{"formula": "MoO₂(C₂H₅)F(a) → MoO₂(C₂H₄)F(a) + H(a) on the Mo(110) facet", "xc": "rev-vdW-DF2", "remark": "this method puts whole depositions too far uphill", "energy of reaction with all species adsorbed separately [eV]": -0.85}